Computed values

HISS predicts that N on O's site with added H near the interface of amorphous Al2O3 on β-Ga2O3(-201) (5.9 Å into the β-Ga2O3 from interface 1) (remark: one site in one model; its depth differs with its charge; the same calculation in HSE06 missed its lab check) has a defect transition energy (+1/0) measured upward from the top of the β-Ga₂O₃ valence band of 1.91 eV.

HSE06 gives an O vacancy near the amorphous SiO₂/β-Ga₂O₃(010) interface (5.8 Å into the amorphous SiO2 from interface 1, at a site bonded to 2 Si) (remark: one site in one model; a metastable level; this method missed its lab check) a defect transition energy (+1/0) measured upward from the top of the β-Ga₂O₃ valence band of 1.74 eV, a transition level below conduction band of β-Ga2O3 (+1/0) of 2.45 eV, a trap energy ET − EV for the +1/0 transition, with respect to the a-SiO₂ valence band of 2.03 eV and a separation between the amorphous SiO₂ conduction-band edge and the +1/0 trap level, EC − Et of 5.45 eV.